First-principles data

Q: What does r2SCAN give for Si: the Si(001) surface with 1 B and 4 Cl added, structure d3e789?
A: The net change in energy since the start is -0.55 eV.

Task: estimate the r2SCAN result for Cu₃SBr (Fmm2, No. 42).
Answer: mean atomic volume 16.9 Å^3/atom

Q: What does PBE give for AcSb (Fm3̄m, No. 225)?
A: The mean atomic volume is 39.1 Å^3/atom.

Q: What does VASP (PBEsol with hybrid band edges) give for GaSb doped to 10^19.9 cm⁻³ with zinc, grown at 700 °C in 10^−1 bar of hydrogen with the anion chemical potential a fraction 1 of the way from the anion-poor to the anion-rich limit, and subsequently annealed at 400 °C?
A: The log10 hole carrier concentration (cm-3) is 19.90, the acceptor ionization energy EA is 0.0107 eV, the log10 of the solubility limit in cm⁻³ is 20.52 and the solute supersaturation Δμ is -0.361 eV.